{"formula": "substitutional Cu on an Ga site near the amorphous SiO2/amorphous InGaZnO4 interface", "case": "2.8 Å into the a-InGaZnO4 from interface 1", "xc": "HISS", "remark": "one site in one model; a metastable level in HSE06; involves a charge at which the stack's own anions bond to each other", "E(+1/0) − EV, with EV of amorphous InGaZnO4 [eV]": 1.73}